With DD-RSH-CAM, we obtain for a Ta(Ga) center in ordered Ga0.875Al0.125As (space group F-43m) (chemically ordered alloy, 4a site, 4 As neighbors, mean bond length 2.46 Å) a lowest stable charge state of 0.00 e.

Calculations on a Mg(i) center in ordered GeSe0.25S0.75 (space group P-1) (ordered alloy) with HSE (remark: a further charge may be stable; a lower state may be missing; the guest may have taken a host atom's site; this method missed its lab check) yield a lowest stable charge state of 0.00 e.